| Crystal | Symmetry | System | Functional | Remark | Result |
|---|---|---|---|---|---|
| tetragonal Sc2ZrPd intermetallic | P4/mmm | biaxially strained by +0.5% in the (001) plane | r²SCAN | doubtful: the average over energy may be far from the value at the Fermi level itself, and can even change the other way | D(E) averaged from about 0.2 eV below to about 0.2 eV above EF 1.063 states/eV per atom |
| α-PbO2-type SnO2 | Pbcn | biaxially strained by -4.5% in the (100) plane | r²SCAN | - | maximum first-shell bond length around tin 2.108 Å; (100) out-of-plane strain 5.094 % |
| monoclinic Hf2TiSiO8 | P2/m | under 3 GPa | optB88-vdW | doubtful | electron effective mass 1.30 m₀ |
| monoclinic Pb3GeO8 | P2 | biaxially strained by -3% in the (001) plane | r²SCAN | - | a-axis lattice constant 4.714 Å; lattice constant b 5.672 Å; c lattice constant 5.465 Å; mass per unit volume 9.353 g/cm^3; mean distance to the closest neighbouring atom 1.984 Å; d_min(O–first shell) 1.863 Å |